Computed values

When a Ga atom (bonded to 4 O at 1.83 to 1.89 Å) (the lower in coupling of 2 such) in a-InGaZnO₄ (cooling rate 270 K/ps) (quenched structure 4, no defects) is calculated with r2SCAN meta-GGA (remark: such values missed their lab check; a learned potential made the glass), the NQCC C_Q for Ga-71 is 11.1 MHz and the electric field gradient asymmetry parameter is 0.23.
When a Ga atom (bonded to 5 O; 2.12 Å from the defect) at an O vacancy (charge +2; the missing O was bonded to 3 Ga; nearest metals Ga at 2.0 Å, Ga at 2.1 Å, Ga at 2.7 Å, Ga at 3.0 Å and Ga at 3.0 Å) in Ga₂O₃ in the amorphous phase is calculated with LAK on r²SCAN geometries (remark: such values missed their lab check; a learned potential made the glass), the NQCC C_Q for Ga-71 is 26.6 MHz.